Calculated properties

compound; symmetry; case; theory; remark; result
amorphous In2O3; -; "O atom (neighbours In at 2.09 Å (which has 5 O), In at 2.13 Å (6 O), In at 2.13 Å (5 O), In at 2.58 Å (6 O); 2.78 Å from the defect) at an O vacancy holding two H (charge 0; as two H on metals; the missing O was bonded to 4 In; nearest metals In at 2.0 Å, In at 2.2 Å, In at 2.3 Å, In at 2.6 Å and In at 3.7 Å)"; LAK ΔSCF on r2SCAN geometries; "not checked against measurements; a learned potential made the glass"; O 1s core-level binding energy shift relative to the O average in the defect-free film 0.00 eV
amorphous oxide of In and Zn in the atomic ratio 1:3; -; "O atom (neighbours Zn at 1.99 Å (which has 4 O), In at 2.06 Å (4 O), In at 2.18 Å (5 O), In at 2.44 Å (5 O); 2.7 Å from the defect) at an O vacancy (charge 0; the missing O was bonded to 2 In and 1 Zn; nearest metals Zn at 1.6 Å, In at 1.9 Å, In at 2.3 Å, Zn at 2.7 Å and Zn at 3.1 Å)"; HSE06 ΔSCF on r2SCAN geometries; "not checked against measurements; a learned potential made the glass; it may ionize in a larger cell"; O 1s core-level binding energy shift relative to the O average in the defect-free film -0.19 eV
a-InGaZnO4 (low density, 5.24 g/cc); -; O atom (of those within 4 Å) whose 1s level changes most at an O vacancy (charge +2); HSE06 ΔSCF on r2SCAN geometries; "not checked against measurements; a learned potential made the glass; without the cell's charged background, about 0.2 eV higher per unit of positive charge; some sites aren't minima in HSE06; most sites include a lasting rearrangement of the glass"; "O 1s core-level binding energy shift relative to the O average in the defect-free film, averaged over the 3 sites bonded to 2 In and 2 Zn 0.03 eV; mean O 1s core-level binding-energy shift over the 5 sites bonded to 1 In, 1 Ga and 1 Zn (relative to the O mean in the defect-free film) 0.66 eV"
monoclinic-phase HfO2(010) capacitor with Mo(110) electrodes and 5.6 excess O atoms per nm²; -; "O atom (bonded to 1 Hf at 2.08 Å and 3 Mo at 2.11 to 2.34 Å; 1.4 Å outside the electrode's outer plane) in a stack"; PBEsol ΔSCF on r2SCAN geometries; "atoms' shifts narrowly missed their lab check; one small model of the interface; the shift's zero is unsure by a few tenths of an eV"; "O 1s binding energy shift relative to the average in monoclinic HfO2(010) at 3 to 5.5 Å from the metal -0.06 eV; initial-state component of the O 1s binding-energy shift, referenced to the average peak position in m-HfO2(010) between 3 and 5.5 Å from the metal 0.72 eV; screening part of the O 1s CLS vs. the mean line in m-HfO2(010) at 3–5.5 Å from the metal -0.78 eV"
A-La2O3; -; zirconium-for-lanthanum substitution (ZrLa), charge +1, atom: O with 1 Zr at 2.06 Å, 3 La at 2.41 to 2.44 Å and 1 O at 2.63 Å, 2.1 Å from the defect; HSE06 ΔSCF on r2SCAN geometries; such values missed their lab check; "O 1s XPS chemical shift vs. the equivalent site in the defect-free crystal 0.53 eV; ΔE_B(O 1s) relative to the perfect-crystal O site average 0.66 eV"
Al2O3 (amorphous, 7.2 surface OH per nm²); -; "O atom (in C2F3O2; bonded to C; accepting 2 H bonds from O) of reacted CF3COOH (split into C2F3O2 (on Al) and H (on O)), 0.90 nm⁻² coverage"; PBEsol ΔSCF on r2SCAN+rVV10 geometries; "not checked against measurements; one small patch, and a learned potential made the glass; the surface is metastable, as it has a lower form; other products may be lower"; E_B(O 1s) − E_B(O 1s, O bonded to C in CF3COOH gas) -1.70 eV
α-quartz SiO2; P3221; defect pair of a magnesium-for-silicon substitution and an oxygen monovacancy (MgSi–VO), charge -2, atom: O with 1 Si at 1.55 Å and 1 Mg at 1.90 Å, 1.9 Å from the defect; r2SCAN ΔSCF; such values missed their lab check; "ΔBE(O 1s) vs. defect-free bulk -4.36 eV; initial-state component of the oxygen 1s XPS chemical shift, referenced to the defect-free host -4.02 eV; core-hole screening component of the oxygen 1s XPS chemical shift vs. the defect-free crystal -0.34 eV"
monoclinic HfO2; -; defect pair of a zirconium-for-hafnium substitution and the oxygen self-interstitial (Zr_Hf–O_i), charge -2, atom: O with 1 Zr at 2.08 Å, 2 Hf at 2.11 to 2.17 Å and 6 O at 2.34 to 2.70 Å, part of the defect; HSE06 ΔSCF on r2SCAN geometries; such values missed their lab check; ΔE_B(O 1s) relative to the perfect-crystal O site average -1.57 eV
amorphous oxide of In and Ga in the atomic ratio 1:1; -; O atom (neighbours Ga at 1.89 Å (which has 5 O), In at 2.02 Å (6 O), In at 2.19 Å (5 O)), pristine structure from quench run 1; r2SCAN ΔSCF; "not checked against measurements; a learned potential made the glass"; O 1s core-level binding energy shift relative to the O average in the defect-free film -0.58 eV
amorphous In-Ga oxide (In:Ga = 3:1); -; "O atom (neighbours In at 2.09 Å (which has 5 O), In at 2.11 Å (6 O), In at 2.20 Å (6 O); 2.98 Å from the defect) at an O vacancy holding one H (charge -1; as H on metal; the missing O was bonded to 3 In and 1 Ga; nearest metals In at 2.1 Å, Ga at 2.2 Å, In at 2.5 Å, In at 2.7 Å and In at 3.7 Å)"; LAK ΔSCF on r2SCAN geometries; "not checked against measurements; a learned potential made the glass; it may ionize in a larger cell; metals trap two of the electrons, and in HSE06 such forms are almost never as stable as charge +1; without the cell's charged background, about 0.2 eV higher per unit of positive charge"; O 1s core-level binding energy shift relative to the O average in the defect-free film -0.90 eV
W(001)/o-Hf0.5Zr0.5O2/W(001) capacitor with an excess of 6.0 O/nm²; -; "O atom (bonded to 2 W at 2.03 to 2.17 Å and 2 Zr at 2.13 to 2.20 Å; 2.4 Å from the defect's centre; 1.5 Å outside the electrode's outer plane that the polarization points towards) at interstitial H (0.4 Å outside the electrode's outer plane that the polarization points towards) in a stack"; r2SCAN ΔSCF; "atoms' shifts narrowly missed their lab check; one small model of the interface; the stack has a lower, rebuilt form"; O 1s core-level shift (CLS) referenced to the same atom in the defect-free cell -0.17 eV
In-Ga-Zn oxide (amorphous, 3:1:2 metal atomic ratio); -; "O atom (neighbours Zn at 2.01 Å (which has 5 O), In at 2.06 Å (4 O), In at 2.10 Å (6 O); 2.47 Å from the defect) at an O vacancy holding one H (charge +1; as H on metal; the missing O was bonded to 3 In and 1 Zn; nearest metals Zn at 1.8 Å, In at 2.1 Å, In at 2.5 Å, In at 2.6 Å and Zn at 3.6 Å)"; LAK ΔSCF on r2SCAN geometries; "not checked against measurements; a learned potential made the glass; without the cell's charged background, about 0.2 eV higher per unit of positive charge"; O 1s core-level binding energy shift relative to the O average in the defect-free film -0.49 eV
In-Ga-Zn oxide (amorphous, 3:2:1 metal atomic ratio); -; "O atom (of a hydroxyl; neighbours Ga at 1.90 Å (which has 4 O), In at 2.21 Å (6 O); H at 0.976 Å; 0.98 Å from the defect) at interstitial H (charge +1; as a hydroxyl; nearest metals Ga at 2.4 Å, Ga at 2.7 Å, In at 2.8 Å, Ga at 3.1 Å and Ga at 3.4 Å)"; HSE06 ΔSCF on r2SCAN geometries; "a learned potential made the glass; without the cell's charged background, about 0.2 eV higher per unit of positive charge"; O 1s core-level binding energy shift relative to the O average in the defect-free film 1.73 eV
SiO2 on the polar faces of 4H-SiC (model 3); -; "O atom (bonded to 2 Si at 1.60 to 1.67 Å with an angle of 148°; 3.4 Å from the defect's centre; 1.6 Å into the amorphous SiO2 from the interface at the C face (000-1) of 4H-SiC) at interstitial C (charge -1; spin moment 1 μB; 0.4 Å into the amorphous SiO2 from the interface at the C face (000-1) of 4H-SiC) in a stack"; r2SCAN ΔSCF on HSE06 geometries; "atoms' shifts narrowly missed their lab check; one small model of the interface; the mean of any spin-split line; a lower structure may be missing"; O 1s core-level shift (CLS) referenced to the same atom in the defect-free cell -1.31 eV
bilayer of a-Al2O3 on top of a-InGaZn4O7; -; "O atom (bonded to 1 H at 0.97 Å, 1 Al at 1.88 Å and 1 Zn at 1.92 Å; bonded to the added H; 0.3 Å into the amorphous Al2O3 from the interface) at an O vacancy with added 2 H (charge +4; 0.3 Å into the amorphous InGaZn4O7 from the interface) in a stack"; r2SCAN ΔSCF on HSE06 geometries; "atoms' shifts narrowly missed their lab check; one small model of the interface; includes a wider rearrangement of the stack; atoms move off their sites; the passivant doesn't stay bonded at the defect"; O 1s core-level shift (CLS) referenced to the same atom in the defect-free cell 2.81 eV
In-Ga-Zn oxide (amorphous, 1:1:2 metal atomic ratio); -; "O atom (neighbours Ga at 1.81 Å (which has 4 O), Zn at 2.04 Å (4 O), Zn at 2.14 Å (4 O), In at 2.15 Å (6 O); 2.49 Å from the defect) at interstitial H (charge -1; as H on metal; nearest metals Zn at 1.7 Å, Zn at 1.7 Å, Ga at 2.5 Å, Zn at 3.0 Å and Ga at 3.2 Å)"; r2SCAN ΔSCF; "not checked against measurements; a learned potential made the glass; usually not the lowest form at this charge; without the cell's charged background, about 0.2 eV higher per unit of positive charge"; O 1s core-level binding energy shift relative to the O average in the defect-free film -0.17 eV
bilayer of a-HfO2 on top of a-Al2O3; -; "O atom (bonded to 1 Al at 1.78 Å and 3 Hf at 2.02 to 2.76 Å; 2.2 Å from the defect's centre; 0.5 Å into the amorphous HfO2 from the interface) at an O vacancy (charge 0; 1.7 Å into the amorphous HfO2 from the interface) in a stack"; PBEsol ΔSCF on HSE06 geometries; "atoms' shifts narrowly missed their lab check; one small model of the interface"; "O 1s binding energy shift relative to the average inside the defect-free amorphous HfO2 0.57 eV; ΔE_init(O 1s) relative to the mean binding energy inside defect-free a-HfO2 0.38 eV; screening contribution to the O 1s binding-energy shift with respect to the average inside the a-HfO2 without the defect 0.19 eV"
In-Ga-Zn oxide (amorphous, 3:1:1 metal atomic ratio); -; "O atom (neighbours Ga at 1.88 Å (which has 5 O), Ga at 2.06 Å (5 O), Zn at 2.16 Å (5 O), In at 2.16 Å (5 O); 3.84 Å from the defect) at interstitial H (charge -1; as H on metal; nearest metals In at 1.8 Å, In at 2.2 Å, Ga at 2.9 Å, In at 3.0 Å and Zn at 3.7 Å)"; r2SCAN ΔSCF; "not checked against measurements; a learned potential made the glass; usually not the lowest form at this charge; includes a lasting rearrangement of the glass; without the cell's charged background, about 0.2 eV higher per unit of positive charge"; O 1s core-level binding energy shift relative to the O average in the defect-free film -0.02 eV
W(110) (clean surface); -; "O atom (in C5MoO5; bonded to C, and to W of the surface; one of 2 alike) of reacted Mo(CO)6 (split into C5MoO5 (on W) and CO (on W)), 0.88 nm⁻² coverage"; r2SCAN ΔSCF on r2SCAN+rVV10 geometries; "not checked against measurements; other products may be lower"; "O 1s XPS chemical shift (work function of the adsorbate-free surface added) from O bound to C in gas-phase molybdenum hexacarbonyl -4.28 eV; initial-state part of the O 1s shift (relative to O bonded to C in gaseous hexacarbonylmolybdenum, after adding the adsorbate-free surface's work function) -1.15 eV; final-state (screening) part of the O 1s shift (relative to O bonded to C in gaseous hexacarbonylmolybdenum, after adding the adsorbate-free surface's work function) -3.13 eV"
monoclinic HfO2(001) on amorphous SiO2; -; "O atom (bonded to 2 Hf at 1.89 to 2.03 Å with an angle of 113°; 4.5 Å from the defect's centre; 0.3 Å into the monoclinic HfO2 from the interface) at an O vacancy with added 2 H (charge 0; 0.3 Å into the amorphous SiO2 from the interface) in a stack"; r2SCAN ΔSCF on HSE06 geometries; "atoms' shifts narrowly missed their lab check; one small model of the interface; atoms move off their sites"; O 1s core-level shift (CLS) referenced to the same atom in the defect-free cell 0.10 eV
non-crystalline Ga2O3; -; "O atom (of a hydroxyl; neighbours Ga at 1.87 Å (which has 4 O), Ga at 1.95 Å (5 O); H at 1.002 Å; 1.0 Å from the defect) at interstitial H (charge +1; as a hydroxyl; nearest metals Ga at 2.4 Å, Ga at 2.4 Å, Ga at 2.7 Å, Ga at 2.7 Å and Ga at 2.7 Å)"; HSE06 ΔSCF on r2SCAN geometries; "a learned potential made the glass; without the cell's charged background, about 0.2 eV higher per unit of positive charge"; O 1s core-level binding energy shift relative to the O average in the defect-free film 1.03 eV
bare Mo(110); -; O atom (bonded to C, and to 2 Mo of the surface) of intact adsorbed RuCpEt(CO)2, coverage 0.89 per nm²; r2SCAN ΔSCF on r2SCAN+rVV10 geometries; not checked against measurements; "core-level O 1s binding-energy shift (relative to O bonded to C in gaseous RuCpEt(CO)2, after adding the adsorbate-free surface's work function) -2.76 eV; initial-state part of the O 1s shift (relative to O bonded to C in gaseous RuCpEt(CO)2, after adding the adsorbate-free surface's work function) 0.32 eV; final-state (screening) part of the O 1s shift (relative to O bonded to C in gaseous RuCpEt(CO)2, after adding the adsorbate-free surface's work function) -3.08 eV"
β-Si3N4; -; defect pair of a carbon-for-silicon substitution and an interstitial oxygen atom (C_Si–O_i), charge -2, atom: O with 1 C at 1.23 Å, part of the defect; PBEsol ΔSCF on r2SCAN geometries; such values missed their lab check; O 1s binding energy minus that of oxygen substituting for nitrogen in charge state +1 -3.97 eV
In-Ga-Zn oxide (amorphous, 2:2:1 metal atomic ratio); -; "O atom (neighbours In at 2.06 Å (which has 5 O), In at 2.07 Å (5 O), In at 2.09 Å (5 O); 2.73 Å from the defect) at interstitial H (charge -1; as H on metal; nearest metals Zn at 1.6 Å, In at 2.3 Å, In at 2.6 Å, Ga at 3.4 Å and In at 3.6 Å)"; LAK ΔSCF on r2SCAN geometries; "not checked against measurements; a learned potential made the glass; usually not the lowest form at this charge; without the cell's charged background, about 0.2 eV higher per unit of positive charge"; O 1s core-level binding energy shift relative to the O average in the defect-free film -0.28 eV